Task: estimate the r2SCAN on r2SCAN+rVV10 geometries result for the reaction Hf-N + H2O → Hf-OH + H-N of one molecule with one Hf-N bond in a-Hf2Si2O5N2 (at one 2.08 Å bond picked for a low transition state and for a low product, with the attacked Hf bonded to 3 N and 2 O, and the leaving N to 1 Si and 2 Hf at angles of 97° and 117° to the bond) (remark: not checked against measurements; a learned potential made the glass; other bonds change too; the search is unsure in glasses with a metal).
Answer: energy of the pre-reaction complex relative to the gas-phase molecule and the bare glass -0.59 eV

Task: estimate the rev-vdW-DF2 on r2SCAN+rVV10 geometries result for the reaction Si-CH3 + CH3OH → Si-OCH3 + CH4 of one molecule with one Si-CH3 bond in OSG network (SiCOH) of composition Si27C18O45H54 with 1.5 silicon atoms per CH3 group (at one 1.83 Å bond picked as typical, with the attacked Si bonded to 3 O and 1 C, and the leaving C to 3 H and 1 Si at angles of 109°, 111° and 112° to the bond) (remark: not checked against measurements; the glass is a bond-switching model).
Answer: energy of the pre-reaction complex relative to the gas-phase molecule and the bare glass -0.34 eV

Task: estimate the r2SCAN on r2SCAN+rVV10 geometries result for the reaction Si-Si + H2 → Si-H + H-Si of one molecule with one Si-Si bond in a-Si:H (10% H, H12Si108 cell) (at one 2.34 Å bond picked for a low transition state, with the attacked Si bonded to 4 Si, and the leaving Si to 4 Si at angles of 93°, 104° and 139° to the bond) (remark: not checked against measurements; a learned potential made the glass; some cells of the glass have a lower form).
Answer: energy of the pre-reaction complex relative to the gas-phase molecule and the bare glass 0.31 eV

Task: estimate the r2SCAN on r2SCAN+rVV10 geometries result for the reaction Si-N + HF → Si-F + H-N of one molecule with one Si-N bond in H-containing amorphous SiBCN (8 at.% H, simulated as Si28B24N54C8H10) (at one 1.8 Å bond picked for a low transition state, with the attacked Si bonded to 3 N and 1 C, and the leaving N to 3 Si at angles of 100° and 107° to the bond) (remark: not checked against measurements; the glass is a bond-switching model; this glass's gap and easiest reactions may be those of defects).
Answer: energy of the pre-reaction complex relative to the gas-phase molecule and the bare glass -0.76 eV